Calculated properties

DFT (r2SCAN) predicts that La<sub>2</sub>SnSi<sub>3</sub>Sb<sub>2</sub> in Fmmm (remark: doubtful: the cell and its end members may not have kept one structure) has an energy of mixing ΔE<sub>mix</sub> (reference states: LaSn<sub>2</sub>Sb and LaSi<sub>2</sub>Sb, both in space group P4/mmm) of 30.26 meV per atom.